Calculated properties

Mo3CoNi2Si3 [Imm2], (010) facet, 4.0-Å-thick slab; LDA (remark: doubtful: it includes the strain energy of another functional's geometry); surface energy: 2.35 J/m2
La2Ir3CuP4 [P-4m2]; GGA-PBEsol; density of states within about 0.4 eV of the Fermi level: 0.428 states/eV per atom
In2Sn7 [P-31m], (10-11) facet, 8.5-Å-thick slab; r²SCAN; theoretical band gap: 0.00 eV
HgZn3S3Te [Cm], neutral Hg vacancy, 32-atom cell; RS-DDH (remark: doubtful); theoretical widest gap near the Fermi level: 0.222 eV; net spin moment of the cell: 0.000 μB; largest spin moment on one atom: 0.076 μB
Co3Ga, (100) film, about 7 Å thick; GGA-PBEsol; work function: 4.80 eV
silver indium telluride [Pna21], (010) facet, 13.6-Å-thick slab; LDA (remark: doubtful: it includes the strain energy of another functional's geometry); surface energy: 0.37 J/m2
CuMn5S8 [F-43m], neutral vacant S site (next to 1 Cu and 3 Mn), 28-atom cell, chemical potentials of the pure elements; HSE (remark: doubtful: it includes the strain energy of another functional's geometry); formation energy: 0.87 eV
USbS [P4/nmm]; LDA; density of states within about 0.4 eV of the Fermi level: 1.843 states/eV per atom; spin polarisation near the Fermi level: 71.25 %; largest spin moment on one atom: 1.929 μB
Ga6AlAs7 [C2], neutral F at an interstitial site, 56-atom cell, chemical potentials of the pure elements; r²SCAN; formation energy: -2.29 eV
Cs2TaBr6 [Fm-3m]; MACE-MPA-0 (machine-learned potential); longitudinal speed of sound in a polycrystal: 1.819 km/s; transverse speed of sound in a polycrystal: 0.978 km/s; elastic Debye temperature: 96.30 K
calcium peroxide [C2/c], (010) facet, 3.5-Å-thick slab; HISS (remark: doubtful: it includes the strain energy of another functional's geometry); surface energy: 1.02 J/m2
Zr3V3C [Fd-3m]; PBEsol+DMFT; largest lasting moment of a d shell in the paramagnet: 0.461 μB; largest instantaneous moment of a d shell: 1.978 μB